| Formula | Space group | Functional | Result | measured |
|---|---|---|---|---|
| tetragonal palladium gallium chromium oxide (PdGaCrO6) | #102 | r2SCAN | magnitude of the Cr quadrupole coupling constant 29.3 MHz; Cr NQR frequency ν_NQR (highest line) 15.2 MHz | - |
| C12H13N3O | P-1 | r2SCAN+rVV10 | elastic tensor component C11 19.2 GPa; elastic tensor component C12 10.4 GPa; elastic tensor component C13 10.1 GPa; elastic tensor component C22 17.0 GPa; elastic tensor component C23 4.3 GPa; elastic tensor component C33 31.4 GPa | - |
| hexagonal magnesium zinc silicide (Mg14ZnSi) | #187 | r2SCAN | volume 21.1 A^3/atom | - |
| monoclinic Sr5Si2N6 | #15 | r2SCAN | effective mass of holes at 17° to the a-axis 0.72 m_e; hole effective mass at 17 degrees from the direction perpendicular to the ab plane 2.2 m_e; effective hole mass parallel to b 4.5 m_e | - |
| triclinic C12H14CoN4O5Se2 | #2 | r2SCAN+rVV10 | E_hull 312 meV per atom; cohesive energy 4.67 eV per atom; crystal density 2.10 g cm⁻³ | - |
| monoclinic CsGa2P5O16 | #7 | r2SCAN | m*_DOS (electrons) 0.52 m_e; effective density of states in the conduction band at 300 K 9.4e+18 per cm³; ΔE to next CB 1.13 eV; hole effective mass mp* 12 m_e; mh* (DOS) 8.5 m_e; 300 K effective density of valence-band states NV 6.2e+20 per cm³ | - |
| cubic intermetallic V3Co3Ga2 | #224 | r2SCAN | σ_abs/V for a small spherical nanoparticle in water at λ = 400–700 nm 9.9 μm²/μm³; σ_abs/V for a small spherical nanoparticle in water at λ = 700–1350 nm 3.8 μm²/μm³ | - |
| Ti5TaC4 | C2/m | r2SCAN | avg. Bader vol. (Ti) 11.9 Å3; avg. Bader vol. (Ta) 10.7 Å3; avg. Bader vol. (C) 13.1 Å3 | - |
| tetragonal intermetallic In2Al | #140 | r2SCAN | DOS at EF 0.41 per eV per atom | - |
| rhombohedral YbBO3 | #167 | r2SCAN shifted to the HSE06 gap | long-wavelength refractive index 1.73; optical permittivity ε_opt 2.99; refractive index n (λ = 589 nm) 1.75; birefringence in the long-wavelength limit 0.072; birefringence at 589 nm 0.078; Vd 52 | YbBO3 (phase not stated): refractive index 1.822 (at 589 nm, greatest principal value) |
| La2MgRh3Sb4 | P-4m2 | r2SCAN | ε1 at 633 nm 4.3; absorptive part ε2 of the complex permittivity for 633 nm light 12 | - |
| BaYbFe4O7 | P21 | r2SCAN+U | number of electrons in occupied 3d states per Fe atom 6.1; mean energy of the filled iron 3d states measured from the valence band edge -4.56 eV; number of electrons in occupied 2p states per O atom 5.2; mean energy of the filled oxygen 2p states measured from the valence band edge -4.10 eV | - |
| Ni(NO3)2 | Pa-3 | r2SCAN+U shifted to the HSE06 gap | threshold energy for direct absorption of 10 per micrometer 6.02 eV; direct contribution to the absorption coefficient at 589 nm 0.00 per μm; ideal solar conversion efficiency of a 0.5 micron thick PV cell without phonon-assisted absorption 0.0 % | - |
| monoclinic BiCu(PO4)2 | #11 | r2SCAN+U | electric field gradient Vzz at Bi 15.1 ×10²¹ V/m²; electric field gradient asymmetry η at the bismuth nucleus 0.15; magnitude of the Bi quadrupole coupling constant 154 MHz; Bi NQR frequency ν_NQR (highest line) 25.6 MHz; electric field gradient Vzz at Cu -14.8 ×10²¹ V/m²; electric field gradient asymmetry η at the copper nucleus 0.85 | - |
| orthorhombic Sm2TiO5 | - | r2SCAN | electric field gradient Vzz at Ti -4.93 ×10²¹ V/m²; electric field gradient asymmetry η at the titanium nucleus 0.13; magnitude of the Ti quadrupole coupling constant 29.4 MHz; Ti NQR frequency ν_NQR (highest line) 6.29 MHz | - |
| PaBr5 | P21/c | r2SCAN+rVV10 | effective mass of holes at 11° to the a-axis 1.7 m_e; hole effective mass at 11 degrees from the direction perpendicular to the ab plane 8.5 m_e; effective hole mass parallel to b 10 m_e | - |